Simulation summary

We ran r²SCAN on an O atom (bonded to 3 In and 1 Zn; 3.12 Å from the defect) at interstitial H (charge -1; as a hydroxyl; nearest metals Zn at 2.6 Å, In at 2.7 Å, In at 2.7 Å, In at 2.7 Å and In at 2.9 Å) in amorphous InGaZnO4 (cooled at 270 K/ps) (remark: such values missed their lab check; a learned potential made the glass; it may ionize in a larger cell; metals trap two of the electrons, and in HSE06 such forms are almost never as stable as charge +1) and found that its quadrupole coupling C_Q of ¹⁷O is -2.36 MHz and its field-gradient asymmetry η is 0.68.